Computed values

| Formula | System | Theory | Remark | Adsorption energy (negative if bound) [eV] |
|---|---|---|---|---|
| AlMe3 adsorbed on α-cristobalite SiO2(101) with 4.9 single silanols per nm² | molecular adsorbate, areal density 0.61 nm⁻² | HSE06-D3//r2SCAN+rVV10 | the same calculation in r2SCAN+rVV10 missed its lab check; counts from the monomer, though the vapour can be largely dimers | -1.16 |